First-principles data

According to r2SCAN on HSE06 geometries, the La-H pair ($\mathrm{La_{Zr}}$–$\mathrm{H_{i}}$) in monoclinic ZrO$_2$ (P2$_1$/c) (charge -1, spin 1/2, about C1 symmetry, nucleus: O with 3 Zr at 2.13 to 2.21 Å and 1 La at 2.43 Å, 2.2 Å from the atom with the most spin) (remark: this charge is never the stable one; in a test radical the isotropic part was over 25% off the all-electron value) has a ¹⁷O isotropic hyperfine coupling constant of -4.70 MHz and a ¹⁷O anisotropic hfi parameter (A∥ − a)/2 of -3.77 MHz.
At the DD-PBE0 on HSE06 geometries level, Ga on Si's site next to interstitial Cr in diamond cubic Si (Fd-3m) (charge 0, spin 5/2, about C3v symmetry, nucleus: Si with 4 Si at 2.35 to 2.42 Å and 1 Cr at 2.76 Å, 2.76 Å from the atom with the most spin, mean of 3 alike) shows a site spin magnetisation (Voronoi-cell integration) of 0.063 electrons.
According to PBEsol on HSE06 geometries, the Ga-Cu pair ($\mathrm{Ga_{Al}}$–$\mathrm{Cu_{i}}$) in corundum (Al$_2$O$_3$) (charge 0, spin 1/2, about C3 symmetry, nucleus: Al with 6 O at 1.87 to 1.95 Å and 1 Cu at 2.28 Å, 4.37 Å from the atom with the most spin) (remark: this charge is never the stable one) has a quadrupole coupling constant C$_Q$(²⁷Al) of -3.29 MHz and a site spin magnetisation (Voronoi-cell integration) of 0.002 electrons.
At the HISS level, an O vacancy with added 2 H near the interface of SiO2 on the polar faces of GaN (0.7 Å into the amorphous SiO2 from interface 1, the Ga face, (0001), of GaN against SiO2) (remark: one site in one model; one charge is only metastable; the passivant doesn't stay bonded at the defect; the same calculation in HSE06 missed its lab check) shows a +3/+2 CTL relative to the GaN VBM of -0.54 eV.
According to HSE06 (partly with r2SCAN force constants) + T-matrix and Boltzmann transport, a Cr interstitial defect ($\mathrm{Cr_{i}}$) in wurtzite AlN (P6$_3$mc) (orientation-averaged, defect charge +3, spin moment 3 μ$_B$, concentration 1·10²⁰ cm⁻³, neglecting scattering by free electrons and holes) (remark: the same calculation in r2SCAN missed its lab check on dopants that give free carriers; the defect's scattering is probably a little low; leaves out scattering by the defect's spin or reorientation) has a phonon thermal conductivity at 300 K with mean free paths limited to 20 nm by boundary scattering of 24.4 W/m-K, a phonon thermal conductivity at 300 K with mean free paths limited to 100 nm by boundary scattering of 46.9 W/m-K and a phonon thermal conductivity at 300 K with mean free paths limited to 1000 nm by boundary scattering of 81.0 W/m-K.
According to r2SCAN, an O atom (bonded to 2 In and 1 Ga; 2.44 Å from the defect) (the lower in coupling of 2 such) at interstitial H (charge -1; as H on metal; nearest metals In at 2.0 Å, In at 2.1 Å, In at 2.1 Å, In at 2.4 Å and In at 4.0 Å) in a-InGaO (In:Ga = 3:1) (remark: such values missed their lab check; a learned potential made the glass; usually not the lowest form at this charge) has a ¹⁷O quadrupolar coupling constant C_Q of 4.81 MHz and an asymmetry η$_Q$ of the quadrupole coupling tensor of 0.35.
At the HSE06 on r2SCAN geometries level, an O atom (bonded to 2 In and 1 Ga; 3.14 Å from the defect) at interstitial H (charge -1; as a hydroxyl; nearest metals Ga at 2.6 Å, Ga at 2.6 Å, Ga at 2.8 Å, Ga at 2.8 Å and In at 3.0 Å) in amorphous In-Ga oxide (In:Ga = 1:5) (remark: such values missed their lab check; a learned potential made the glass; the structure isn't a minimum in HSE06; metals trap two of the electrons, and in HSE06 such forms are almost never as stable as charge +1; includes a lasting rearrangement of the glass) shows a ¹⁷O quadrupolar coupling constant C_Q of 5.96 MHz.
At the ωB97M-V/SMD//B3LYP-D4 level, the fifth transition state in the aqueous cleavage of the Ge-O bond of GeF3-OSi(OH)3 (a cluster model of a silicate of Ge) by HCl (3 further explicit waters, etchant at 1 mol/L, its parts already together, associative path; at this point: Ge-O breaks) shows a Wiberg bond order between the central Ge and the leaving O of 0.05, a partial charge on the central Ge from IAO population analysis of 1.70 e and an IAO charge on the leaving O of -0.89 e.
According to binary-encounter-Bethe (BEB) theory on G0W0 levels//ωB97X-D3(BJ), gaseous GaMe2(hfac) (name: (hexafluoroacetylacetonato)dimethylgallium) (remark: not checked against measurements) has a total cross section for ionization by electron impact at 10 eV of 0.0215 Å², a total cross section for ionization by electron impact at 12 eV of 0.417 Å², a total cross section for ionization by electron impact at 15 eV of 1.74 Å², a total cross section for ionization by electron impact at 20 eV of 6.06 Å², a total cross section for ionization by electron impact at 30 eV of 14.3 Å² and a total cross section for ionization by electron impact at 50 eV of 22.8 Å².
According to r2SCAN+rVV10//rev-vdW-DF2, adsorbed SiH$_3$Cl → adsorbed SiH$_2$Cl + adsorbed H on Co/Si-terminated CoSi(100) bearing 0.6 iPr-dad ligands per nm² (1.56 nm² cell, iPr-dad: 1,4-diisopropyl-1,4-diazabutadiene) (remark: not checked against measurements; it may split as it lands; the slab's lower magnetic state isn't used) has a Δ$_r$E for separately adsorbed species of -0.44 eV.
According to transition-state theory on PBEsol, a single F adatom on Ir(110) (remark: the same calculation in r2SCAN+rVV10 missed its lab check on barriers) has a Γ$_{hop}$ per path in the easiest direction at 25 °C of 1.5e+09 s⁻¹, a Γ$_{hop}$ per path in the easiest direction at 100 °C of 7.3e+09 s⁻¹, a Γ$_{hop}$ per path in the easiest direction at 250 °C of 4.4e+10 s⁻¹ and a Γ$_{hop}$ per path in the easiest direction at 400 °C of 1.2e+11 s⁻¹.
According to r2SCAN+rVV10, CO on an initially clean (110) surface of InAs (molecular adsorbate, areal density 0.64 nm⁻²) has a closest bonding distance of adsorbate C to surface In of 2.59 Å and a largest Δd(C-O) on adsorption of -0.003 Å.
At the r2SCAN level, a Zn atom (bonded to 4 O; 3.34 Å from the defect) at an O vacancy holding two H (charge 0; as two H on metals; the missing O was bonded to 4 In; nearest metals In at 2.1 Å, In at 2.3 Å, In at 2.4 Å, In at 2.8 Å and Zn at 3.7 Å) in amorphous In-Zn oxide (In:Zn = 2:1) (remark: not checked against measurements; a learned potential made the glass; with the core hole its sign may differ) shows an initial-state Zn 1s core-level binding energy shift relative to the Zn average in the defect-free film of 0.13 eV and a defect-induced initial-state shift in the Zn 1s binding energy of the same atom of -0.04 eV.
According to r2SCAN+rVV10, BCl$_3$ on θ = 0.25 ML O (fcc hollows, 2×2) on Pt(111) (molecular adsorbate, areal density 0.94 nm⁻²) (remark: partly dissociated, with a bond stretched by over 18%; a bond of the surface opens) has a closest bonding distance of adsorbate Cl to surface Pt of 2.35 Å, a closest bonding distance of adsorbate B to surface O of 1.33 Å and a largest Δd(B-Cl) on adsorption of 0.335 Å.
At the optB88-vdW on rev-vdW-DF2 geometries level, an ordered monolayer of the amine C6H7N (R-NH2 → RNH2*, R = phenyl) on bare tetragonal SrTiO3(001), TiO2-ended (remark: this kind of calculation missed its lab check; at one density or more, not every molecule is bonded to the surface) shows a grafting density giving the lowest per-molecule energy (of 2.2, 3.3 and 4.95) of 2.20 molecules/nm².
According to B3LYP-D4/C-PCM with no outer waters, [Bi(C$_6$H$_5$O$_2$)(H$_2$O)$_6$]2+ in water (distorted pentagonal bipyramidal, singlet, ligand bound by 1 phenolic O, protonated at phenolic O; ligand, in any protonation state: catecholate) has a harmonic frequency of the highest-energy normal mode of 3833 cm⁻¹.
At the RPBE level, the Nb monomer at an A step (square microfacet) on Cu(111) (remark: the same calculation in r2SCAN+rVV10 missed its lab check on barriers; the adatom is metastable, as it's lower once it enters or rearranges the surface) shows a hopping activation energy on the upper side of the step, on the terrace of 0.053 eV, an edge-diffusion activation barrier at the lower step edge (hop mechanism) of 0.273 eV, a hopping barrier for interlayer transport down the step, measured from the upper-edge site of 0.860 eV, an excess energy of the hop-down transition state over the terrace-hop transition state of 0.806 eV, a push-out barrier for step descent, from the upper edge of 0.109 eV and a Schwoebel barrier for exchange at the step edge (descent saddle less terrace saddle) of 0.056 eV.
At the rev-vdW-DF2 level, SiH$_2$I$_2$ on Si-terminated tetragonal MoSi$_2$(112) in the presence of preadsorbed bromine (6.5 × 10¹⁴ atoms/cm²) (1.24 nm² of surface per periodic cell) (remark: the surface itself rearranges; the layer has a lower arrangement that the search missed) shows a Bader charge on the adsorbate (net) of 0.02 e, an adsorption-induced work function change of 0.10 eV and a highest adsorbate normal-mode frequency (harmonic approximation) of 2201 cm⁻¹.
According to r2SCAN, an O atom (bonded to 1 Ga and 3 Zn; 2.48 Å from the defect) at interstitial H (charge -1; as H on metal; nearest metals Zn at 1.6 Å, Zn at 1.9 Å, In at 2.0 Å, Zn at 2.2 Å and In at 3.4 Å) in amorphous In-Ga-Zn oxide (In:Ga:Zn = 5:1:6) (remark: not checked against measurements; a learned potential made the glass; usually not the lowest form at this charge; without the cell's charged background, about 0.2 eV higher per unit of positive charge; with the core hole its sign may differ) has an initial-state O 1s core-level binding energy shift relative to the O average in the defect-free film of 0.26 eV and a defect-induced initial-state shift in the O 1s binding energy of the same atom of 0.00 eV.
According to DD-PBE0 on HSE06 geometries, Rh on Hf's site in monoclinic HfO2 (P21/c) (charge +1, spin 1, about C1 symmetry, nucleus: O with 1 Rh at 1.84 Å and 2 Hf at 2.31 to 2.33 Å, 1.84 Å from the atom with the most spin) (remark: the sign means little, as η is near 1) has an eQV_zz/h at the ¹⁷O nucleus of 3.86 MHz.
At the r2SCAN level, an O atom (bonded to 3 Ga at 1.87 to 1.89 Å) in a-GaZnO (Ga:Zn = 2:1) (pristine, quenched model 6) (remark: such values missed their lab check; a learned potential made the glass) shows a ¹⁷O quadrupolar coupling constant C_Q of 5.68 MHz and an asymmetry η$_Q$ of the quadrupole coupling tensor of 0.21.
According to r2SCAN, the (101) surface of Bi2O2Se (I4/mmm) (anti-ThCr2Si2-type structure, 18.6 Å slab, relaxed in the 1×1 cell, cut between atomic planes 1.10 Å apart, with Bi outermost on both sides, for the outermost Bi atom) has an atomic displacement along the outward surface normal from the bulk-truncated position of -0.22 Å, a lateral displacement relative to the bulk-terminated position of 0.44 Å, a q$_{Bader}$ of 1.60 e and a closest Bi-O contact of 2.171 Å.
At the RPBE//rev-vdW-DF2 level, Hf(NH$_2$)I(a) → HfI(a) + NH$_2$(a), HfN(100), Hf/N termination (remark: this method puts whole depositions too far uphill) shows a Δ$_r$E for separately adsorbed species of 1.34 eV.
According to harmonic transition-state theory on optB88-vdW//rev-vdW-DF2, the surface reaction Al(C$_2$H$_5$)F$_2$* → Al(C$_2$H$_5$)F* + F* on aluminum-terminated D023-ZrAl$_3$(110) (remark: the same calculation in rev-vdW-DF2 missed its lab check on barriers) has a lg(k$_{fwd}$/s⁻¹) at 200 °C of 8.1, a lg(k$_{fwd}$/s⁻¹) at 300 °C of 9.0, a lg(k$_{fwd}$/s⁻¹) at 400 °C of 9.6, a common logarithm of the rate constant of the back reaction in s⁻¹ per site, at 300 °C and unit coverages of 11.0 and a log10 of the fraction of gas-phase collisions with the surface that lead to reaction at 300 °C of 0.0.